Simulation summary

Within r2SCAN molecular dynamics, the recoil ejection of HfCl2 from the surface of reconstructed bare monoclinic HfO2(001) with O then replaced by 2 Cl at 2.8 per nm² (Hf at z_top − 2.27 Å (z_top = highest atom), HfCl2 kicked as one unit along the outward normal with its shared ligands, bonded to the surface via 3 Hf-O and 2 Cl-Hf, A = 1.06 nm², T = 0 K, 11.56 eV recoil, single trajectory, fragment = kicked atoms + ligands that went with them − any that came off) (remark: may be off, as the trajectory didn't conserve energy well) is found to have a restoring force on the departing fragment at 245.04 fs of 1.59 eV/Å and a restoring force on the departing fragment at 317.03 fs of 1.65 eV/Å.